compound, space group, case, functional, result
Ag4Pt5, I4/mmm, "(110)-oriented surface, 12.0 Å slab", HISS, "near-Fermi-level density of states (DOS, window half-width ≈ 0.2 eV) 0.461 states/eV per atom"
BiInSn, P3m1, "(11-20)-oriented surface, 8.5 Å slab", r2SCAN+SOC, calculated energy band gap 0.00 eV